DFT results

| Formula | Symmetry | Case | Functional | W–W distance for the most elongated W–W neighbor pair under 38.5% shear strain [Å] |
|---|---|---|---|---|
| wolfram (W) | Pm3̄n | A15, [010](001) shear, all other σij = 0 | r2SCAN meta-GGA | 3.345 |